First-principles data

[r²SCAN+D4] In2Al2AsSb3 (space group P1), neutral As interstitial, 32-atom cell: net spin moment of the cell = 1 μB, largest spin moment on one atom = 0.243 μB
[GGA-PBEsol] In5GaAlP7 (space group No. 160), neutral Al-on-P antisite (site 3 of 7), 42-atom cell (remark: doubtful): net spin moment of the cell = 0.239 μB, largest spin moment on one atom = 0.031 μB
[vdW-DF2] Ba2CaMoO6 (space group C2/m), neutral Ba vacancy, 30-atom cell: net spin moment of the cell = 2 μB, largest spin moment on one atom = 0.407 μB
[r²SCAN+rVV10] Ga2AlN3 (space group Cc), Mn substituting for Al, 1 in 6: net spin moment of the cell = 4 μB, largest spin moment on one atom = 3.364 μB